We ran r2SCAN+rVV10 with HSE06 band edges on Fm-3m ThP(100)/P63/mmc InGaO3(11-20) (remark: this method failed a lab check: a barrier's change between two metals on one substrate) and found that its electron Schottky barrier is -0.42 eV and its hole Schottky barrier is 3.71 eV.